Calculations on thallium magnesium tin chloride (Tl2MgSnCl6) (space group P2_1/c) with r²SCAN+rVV10 yield a calculated smallest direct gap of 3.63 eV and a calculated fundamental gap including spin–orbit effects of 3.31 eV. With HSE06, we obtain for rubidium potassium rhenium oxide (Rb4KReO6) (space group C2/m) a calculated smallest direct gap of 3.75 eV, a calculated fundamental gap including spin–orbit effects of 3.65 eV and a calculated smallest same-k valence-to-conduction gap with SOC of 3.69 eV. Calculations on Y5As2O10Br (space group C2/m) with r²SCAN yield a hull distance of 3 meV atom⁻¹, an E_coh of 6.22 eV/atom and a calculated density of 5.27 g cm⁻³. Calculations on zinc gallium vanadium oxide (ZnGa2VO6) (space group C2/c) with r²SCAN+U yield an average Bader volume per Zn atom of 10.6 Å3, an average Bader volume per Ga atom of 8.1 Å3, an average Bader volume per V atom of 7.4 Å3 and an average Bader volume per O atom of 13.3 Å3. With r²SCAN+rVV10 shifted to the HSE06 gap, we obtain for C12H20OS4 (space group P-1) a refractive index at 589 nm for light polarized at 32° to a of 1.70, a refractive index at 589 nm for light polarized at 39° to b of 1.81 and a 589 nm refractive index for polarization 29° off the c-axis of 1.91. With r²SCAN, we obtain for the Y-Au-Zn-Ga compound YAuZnGa2 (space group I-4m2) a ρλ along the worst axis of 15.3 ×10⁻¹⁶ Ω m². Calculations on SrCuF6 (space group P-1) with HSE06 yield a calculated band-gap energy of 1.9 eV. Calculations on the Sr-Pd-Au-Ga compound Sr2PdAu3Ga4 (space group P-4m2) with r²SCAN yield a number of electrons in occupied 4p states per Ga atom of 2.4 and a DOS-weighted average of E − EF over occupied Ga 4p states of -2.96 eV.